We ran DD-RSH-CAM with spin-orbit coupling on Tl2HgSnS4 [I-42m, no. 121] and found that its theoretical Eg is 1.4 eV.
We ran r2SCAN+rVV10 on Rb2PdBi2 [Cmcm, no. 63] and found that its net magnetization is 0.0 μB/atom.
We ran HSE on Zn3FeSe3S [Pmm2, no. 25] and found that its theoretical Eg is 2.5 eV.
We ran GGA-PBE on V5Fe2B12 [Immm, no. 71] and found that its formation enthalpy is -0.7 eV per atom.
We ran r2SCAN linear response, Monte Carlo on RbNiF4 [P4/mmm, no. 123] and found that its T_N (linear response) is 45 K.
We ran r²SCAN on RbCuVS4 [I-4, no. 82] and found that its net magnetization is 0.1 μB/atom.
We ran r²SCAN on VOF [Pnma, no. 62] and found that its formation enthalpy is -2.9 eV per atom.
We ran r2SCAN+U on Fe(OH)3 [R3c, no. 161] and found that its net magnetization is 0.0 μB/atom.
We ran r2SCAN+rVV10 on TiFeRu4Sn2 [I41/amd, no. 141] and found that its formation enthalpy is -0.4 eV per atom.
When hexagonal Pd2Si is calculated with r²SCAN, the net magnetization is 0.0 μB/atom.
When W2HgAs [P4/nmm, no. 129] is calculated with r2SCAN+rVV10, the formation enthalpy is 0.1 eV per atom.
We ran r²SCAN on Ta2B [I4/mcm, no. 140] and found that its shear modulus μ is 193.4 GPa and its E-modulus is 465 GPa.
We ran r²SCAN on CuVS2 [P63mc, no. 186] and found that its formation enthalpy is -0.8 eV per atom.
When Eu2Cu2SiAs [Pc, no. 7] is calculated with r²SCAN, the crystal density is 7.10 g/cm3, the formation energy with respect to competing phases is 90 meV/atom, the energy of cohesion is 3.99 eV per atom and the density of states at the Fermi energy is 0.82 per eV per atom.
We ran r²SCAN on NpH3 [P63/mmc] and found that its crystal density is 9.66 g/cm3, its formation energy with respect to competing phases is 74 meV/atom and its energy of cohesion is 3.40 eV per atom. When NpH3 (P-3c1) is measured, the density is 9.64 g/cm³ (298 K).
When MgAl2H8 [P2, no. 3] is calculated with r2SCAN+rVV10, the crystal density is 1.42 g/cm3, the formation energy with respect to competing phases is 19 meV/atom and the energy of cohesion is 2.66 eV per atom. In experiments on MgAl2H8 (P-3m1), the density is 1.1 g/cm³.
We ran r²SCAN on YSbTe [Pnma, no. 62] and found that its V/N is 29 Å3/atom.
We ran r2SCAN+rVV10 on ZrCl3 [C2/m] and found that its crystal density is 3.22 g/cm3, its formation energy with respect to competing phases is 3 meV/atom and its energy of cohesion is 4.59 eV per atom. In the lab, ZrCl3 (phase not stated) shows a density of 3.05 g/cm³.
We ran GGA-PBE on OsGa3 [P42/mnm, no. 136] and found that its V/N is 18 Å3/atom.
We ran r2SCAN+U on LiVO(AsO4) [Cmme] and found that its crystal density is 3.73 g/cm3 and its formation energy with respect to competing phases is 45 meV/atom.
When BiFeO4 [P21212, no. 18] is calculated with r2SCAN+U, the crystal density is 7.65 g/cm3 and the formation energy with respect to competing phases is 49 meV/atom.
When K2MnSe2 [Ibam] is calculated with r2SCAN+rVV10, the highest magnetic moment on any atom is 4.16 μ_B, the μ0M is 0.00 T and the energy of the lowest non-ferromagnetic order relative to the ferromagnetic state is -170 meV per magnetic atom.
We ran GGA-PBE on Mn2Rh4AlSi [P4/mmm, no. 123] and found that its formation enthalpy is -0.6 eV per atom.
When Mn2RhAu2 [I4/mmm, no. 139] is calculated with r²SCAN, the formation enthalpy is -0.3 eV per atom.